First-principles data

crystal & symmetry & system & method & surface energy [J/m²] \\
\hline
HoSeBr & Pmmn & (001) slab & r²SCAN+D4 & 0.09 \\
Ni$_5$GeSi & P4/mmm & (001) slab, ISPIN = 1 & r2SCAN & 2.18 \\
TaIrSi & Pnma & (111) slab & r²SCAN+rVV10 & 3.00 \\
Zr$_3$SiO & Cmcm & (130) slab & PBEsol & 1.64 \\
Tl$_8$HfTi$_7$W$_8$O$_{40}$F$_8$ & Cm & (11$\bar{1}$) slab & r2SCAN & 0.61 \\
Mg$_8$CdBe$_7$Te$_{16}$ & I$\bar{4}$ & (114) slab & r2SCAN & 0.36 \\
Sr$_2$CuGeSi$_2$ & Fmmm & (010) slab & PBEsol & 1.14 \\
ZrTiIr & Pnma & (010) slab & r2SCAN & 2.09 \\
La3Pd4 & R-3 & (11-20) surface & r2SCAN & 0.98 \\
Ba19In9N9 & C2/m & (100) surface & r²SCAN+rVV10 & 0.57 \\
MgGeP2 & I-42d & (103) surface & r²SCAN+rVV10 & 1.00 \\
Ba$_2$CuScO$_4$ & P4/mmm & (101) slab & r²SCAN+rVV10 & 1.05 \\
SbSe$_2$ & C2/m & (311) slab & r²SCAN+rVV10 & 0.35 \\
TiCuAl & Amm2 & (001) surface & r2SCAN & 2.01 \\
CaPt4Ga2 & P42/mnm & (221) surface & r2SCAN & 1.37 \\
matlockite-type BaClF & P4/nmm & (001) slab & r2SCAN & 0.24 \\